{"compound": "monoclinic Al₂S₂IBr", "space_group": "Cm", "method": "r2SCAN+rVV10 shifted to the HSE06 gap", "direct-transition absorption onset at α = 1 × 10⁴ cm⁻¹ [eV]": 4.33, "computed absorption edge offset above E_g [eV]": 1.58, "direct-transition absorption onset at α = 10 × 10⁴ cm⁻¹ [eV]": 5.37, "α_dir(589 nm) [per μm]": 0.00, "photovoltaic efficiency limit of a 0.5 μm film from direct optical transitions [%]": 0.7}
{"compound": "orthorhombic Ti₂Co", "space_group": "Cmcm", "method": "r2SCAN", "mean Bader basin volume V_Bader of Ti [Å³]": 12.4, "mean Bader basin volume V_Bader of Co [Å³]": 18.7}
{"compound": "KSrScBr6", "space_group": "P-31c", "method": "HSE06", "computed energy band gap [eV]": 4.76}
{"compound": "GdCuSn", "space_group": "P63mc", "method": "r2SCAN", "shortest Cu–Sn distance [Å]": 2.70, "shortest Gd–Cu distance [Å]": 2.94}
{"compound": "tetragonal Ti₃Cu₄In", "space_group": "P4/mmm", "method": "r2SCAN", "volume-specific absorption cross-section σ_abs/V of a small sphere in H₂O (400–700 nm) [μm²/μm³]": 18, "volume-specific absorption cross-section σ_abs/V of a small sphere in H₂O (700–1350 nm) [μm²/μm³]": 6.2}
{"compound": "tetragonal BaZn₂SnGe", "space_group": "I4mm", "method": "r2SCAN", "shortest Zn–Ge distance [Å]": 2.65, "shortest Sn–Ge distance [Å]": 2.74, "shortest Ba–Zn distance [Å]": 3.50}
{"compound": "La2Ir2Zn", "space_group": "C2/c", "method": "r2SCAN", "bandgap calculated with spin–orbit coupling (SOC) [eV]": 0.00}
{"compound": "rhombohedral MgSi(BO₃)₂", "space_group": "R3̄", "method": "r2SCAN", "energy spacing of the two uppermost valence bands [eV]": 0.00}
{"compound": "TlAc(PO4)2", "space_group": "R-3", "method": "r2SCAN", "effective hole mass parallel to the ab plane [m₀]": 2.9, "c-axis hole effective mass [m₀]": 6.2}
{"compound": "cubic MnNiRhGa", "space_group": "F4̄3m", "method": "r2SCAN", "plasma frequency [eV]": 5.63, "root-mean-square Fermi velocity [×10⁵ m/s]": 7.65, "ρλ [×10⁻¹⁶ Ω m²]": 12.8, "spin polarisation of the current [%]": 89}
{"compound": "K2US3", "space_group": "C2/m", "method": "HSE06", "computed min. direct gap [eV]": 2.47}
{"compound": "Sc2Ag2Al", "space_group": "Cmmm", "method": "r2SCAN", "unscreened free-electron (Drude) plasma energy [eV]": 3.89, "minimum Drude plasma frequency over polarization directions [eV]": 3.03, "position of the lowest plasmon resonance [eV]": 11.53, "localized surface plasmon resonance quality factor −ε_1/ε_2 at 633 nm": 0.42, "opaque-surface solar absorptance α_sol [%]": 37, "luminous transmittance of a 10 nm thick film [%]": 32}
{"compound": "orthorhombic CaPd₃Sb", "space_group": "Imma", "method": "r2SCAN", "Re(ε) at 633 nm": -6.5, "optical dielectric constant (imaginary part, 633 nm)": 19}
{"compound": "monoclinic SrMg₁₁Ag", "space_group": "C2/m", "method": "r2SCAN", "width of the hyperbolic region [eV]": 0.00, "⟨ε_2^inter⟩ (800–2500 nm)": 55}
{"compound": "MgIr4Sn6", "space_group": "I-42m", "method": "r2SCAN", "bulk modulus B [GPa]": 134}
{"compound": "monoclinic LiCl₃", "space_group": "P2₁/m", "method": "r2SCAN+rVV10", "E_form [eV/atom]": -1.11}
{"compound": "tetragonal AgGa₅", "space_group": "P4/mmm", "method": "r2SCAN", "plasma frequency [eV]": 10.11, "root-mean-square Fermi velocity [×10⁵ m/s]": 13.9, "ρλ [×10⁻¹⁶ Ω m²]": 7.05, "min. plasma freq. [eV]": 8.25, "maximum plasma frequency [eV]": 10.92, "product of bulk resistivity and mean free path (ρ_0λ) along the optimal axis [×10⁻¹⁶ Ω m²]": 6.11}
{"compound": "Cu3FeO6", "space_group": "Cmmm", "method": "HSE06", "computed energy band gap [eV]": 1.84}
{"compound": "triclinic Rh(O₂)F₄", "space_group": "P1̄", "method": "HSE06", "computed energy band gap [eV]": 0.70}
{"compound": "tetragonal sodium metaniobate", "space_group": "P4/mbm", "method": "r2SCAN", "E_form [eV/atom]": -2.73, "measured": "NaNbO3 (Pbcm): formation enthalpy = -1315.9 kJ/mol (298 K)"}
{"compound": "orthorhombic La₅RuGe₂", "space_group": "Pbam", "method": "r2SCAN", "ρλ figure of merit along the worst transport axis [×10⁻¹⁶ Ω m²]": 33.0}
{"compound": "monoclinic Sc₂WMoC₃", "space_group": "Cm", "method": "r2SCAN", "mean Bader basin volume V_Bader of Sc [Å³]": 9.9, "mean Bader basin volume V_Bader of W [Å³]": 17.0, "mean Bader basin volume V_Bader of Mo [Å³]": 16.2, "mean Bader basin volume V_Bader of C [Å³]": 12.6}
{"compound": "ZrFeSi2", "space_group": "Pnma", "method": "r2SCAN", "cell volume per atom [Å³ per atom]": 14.2}
{"compound": "C10H9Cl2NO3", "space_group": "P-1", "method": "r2SCAN+rVV10", "mean Bader basin volume V_Bader of C [Å³]": 9.5, "mean Bader basin volume V_Bader of H [Å³]": 6.2, "mean Bader basin volume V_Bader of O [Å³]": 15.0, "mean Bader basin volume V_Bader of N [Å³]": 6.9, "mean Bader basin volume V_Bader of Cl [Å³]": 28.6}